PET-OMat-S (machine-learned potential) run on monoclinic Ti5VC2 in Pm, no. 6 finished: lowest ω_opt(Γ) (< 0 if imaginary) = 72.95 cm^-1
LDA run on hexagonal HgScAu in P-62m, no. 189 finished: D(E) averaged from about 0.2 eV below to about 0.2 eV above E_F = 0.718 states/eV per atom
PET-MAD-S 1.6 (machine-learned potential) run on tetragonal MgZrRuRh in P-42m, no. 111 finished: transverse elastic wave velocity in the polycrystal = 3.034 km s⁻¹, Debye temperature Θ_D from the average sound velocity = 399.1 K
optB88-vdW run on Cs2CdPb in Cmcm finished: atomic volume = 45.9 Å³ per atom
LDA run on monoclinic NbMoW5 in Cm, no. 8, +3% equibiaxial strain in (001) finished: D(E) averaged from about 0.2 eV below to about 0.2 eV above E_F = 0.436 states/eV per atom
PBEsol+DMFT run on trigonal AgNi2InSb in P3m1, no. 156 finished: long-time d-shell moment in the paramagnet (maximum over sites) = 0.050 μB, maximum equal-time d-shell moment = 0.951 μB, quasiparticle mass renormalisation = 1.233
PET-OMAD-S+D3(BJ) (machine-learned potential) run on triclinic Cs2NaLi2Br5 in P1, no. 1, -1.5% uniaxial strain parallel to [100] finished: atomic volume = 29.5 Å³ per atom
r²SCAN+D3(BJ) run on Mo3PtS7Te in Pm, +1.2% uniaxial strain along [100] finished: D(E) averaged from about 0.4 eV below to about 0.4 eV above E_F = 0.144 states/eV per atom, strain-induced change in total energy = 1.291 meV/atom, uniaxial tensile stress (negative in compression) = 1.801 GPa